Calculated properties

## TiVSnS6 [Cm], sheet, 2 layers
PBE+D3(BJ) results
N(E) within ~0.2 eV of EF: 0.382 states/eV per atom
near-EF spin polarization: 50.64 %
largest local spin magnetic moment μ_spin: 0.743 μ_B

## C1 Ge3 Si2 [Imm2], Bi_Ge defect (next to 2 C), doped with 6.67% bismuth
PBE+D3(BJ) results
N(E) within ~0.4 eV of EF: 0.114 states/eV per atom

## elemental potassium (K) [Im-3m], (111) surface, film thickness 7.6 Å
PBE results
surface energy σ: 0.13 J/m2
experimental value: K (bcc, Im-3m): mean surface energy 0.149 J/m²

## Ge1 Si3 [Pmn2_1], V_Si^0 defect (next to 1 Ge and 3 Si), 32 atoms/cell
PBEsol results
mean outward displacement of first-shell atoms from the defect site: -0.175 Å
largest displacement magnitude among host-lattice atoms: 0.288 Å

## Al1 N2 W1(11-20) slab [P3m1], film thickness 9.0 Å
optB86b-vdW results
work function: 3.89 eV

## Bi3 Se4 [R-3m], nanosheet, layer count 2
PBE+D4 results
N(E) within ~0.2 eV of EF: 0.365 states/eV per atom

## Mg1 O2 Zn1 [Cm]
HSE06 results
computed maximum gap around the Fermi energy: 3.831 eV
computed highest occupied to lowest unoccupied eigenvalue gap: 3.831 eV
experimental value: Mg0.5Zn0.5O (alloy): band gap 4.5 eV (film, metastable solid solution)

## Al2 As3 Ga4 P3 [Cm]
SCAN results
effective mass of electrons: 0.11 mₑ

## Bi2 In1 Sb1 Se2 Te4 [Cm]
PET-OMat-S+D3(BJ) (machine-learned potential) results
Hill shear modulus: 17.01 GPa
E_Hill: 44.14 GPa
maximum zone-centre vibrational frequency of the computational cell: 168.6 1/cm
formation energy referenced to the Cm phases of Bi2InSbTe6 and Bi2InSbSe6: 3.796 meV atom⁻¹
Poisson's ratio (Hill): 0.297
longitudinal wave speed cL in a polycrystal: 2.858 km s⁻¹

## Cu3CdAl8 [Cmmm], neutral Cd-on-Al antisite (next to 5 Al, 2 Cd and 2 Cu), 24-atom cell
PBEsol results
mean outward displacement of first-shell atoms from the defect site: 0.041 Å
largest displacement magnitude among host-lattice atoms: 0.144 Å

## N2 Nb1 Ti1(001) slab [I4_1/amd], film thickness 4.3 Å
PBEsol results
surface energy σ: 1.50 J/m2

## S3 Se1 Sn1 Zr1 [P3m1], Se_Sn^0 defect, pure-element reservoirs, 24-atom supercell
optB88-vdW results
remark: doubtful: it includes the strain energy of another functional's geometry
defect formation enthalpy ΔHf: 1.44 eV